1. Ba3Sr4O7 in Immm: DFT-r2SCAN lattice constant a 3.763 Å, lattice constant b 5.337 Å, lattice constant c 26.47 Å, density 5.465 g/cm³, mean distance to the nearest neighbour 2.609 Å, shortest distance from Sr to its first shell of neighbours 2.515 Å
2. Ta4CP in C2/m: DFT-r2SCAN lowest optical phonon at the zone centre (negative if imaginary) 89.45 cm⁻¹
3. Ca2Ge in Fm-3m, +0.75% biaxial strain in the (001) plane: DFT-PBEsol energy relative to the unstrained cell 0.952 meV/atom, mean in-plane stress, positive in tension 0.684 GPa
4. α-V2O5 in Pmmn, +1.5% biaxial strain in the (100) plane: DFT-PBEsol energy relative to the unstrained cell 1.762 meV/atom, mean in-plane stress, positive in tension 1.422 GPa
5. Sr5CaGa4As8 in C2: DFT-r2SCAN mean electron mass 0.34 electron masses
6. Zn4InHg3Al4 in I4mm: DFT-HSE06 calculated band gap 0.00 eV
7. Sr2AgMg in Amm2: DFT-PBEsol resistivity at 300 K 20.7 μΩ cm
8. Ga4PAs2Sb in I-4, -1% uniaxial strain along [110]: GFN1-xTB (tight binding) (remark: without LO-TO splitting) top optical phonon 297 cm⁻¹